Calculated properties

At the PBEsol ΔSCF on r2SCAN+rVV10 geometries level, a surface Zn atom (bonded to 4 O; 1.2 Å below the adsorbate-free surface's top heavy atom) beside intact adsorbed iPrOH on hydroxylated (0001) surface of wurtzite ZnO with 5.6 bridging OH groups per nm² (coverage 0.92 per nm²) (remark: the slab has an unscreened polarization field; the slab's own field lowers the top's lines by roughly 0.2 eV against the substrate's; at best metastable, as a reacted form is lower; a bond of the surface opens) shows a ΔBE(Zn 2p3/2) vs. the substrate peak of 0.10 eV.
At the transition-state theory on r2SCAN+rVV10 level, a single Ni adatom on clean InP(110) (remark: this method missed its lab check on barriers; the adatom is metastable, as it's lower once it enters or rearranges the surface; it lies within the top layers, so is no ordinary adatom) shows an adatom hop rate per path along the second-easiest diffusion direction at 25 °C of 1.7e-13 s⁻¹, an adatom hop rate per path along the second-easiest diffusion direction at 100 °C of 1.9e-08 s⁻¹, an adatom hop rate per path along the second-easiest diffusion direction at 250 °C of 0.011 s⁻¹ and an adatom hop rate per path along the second-easiest diffusion direction at 400 °C of 17 s⁻¹.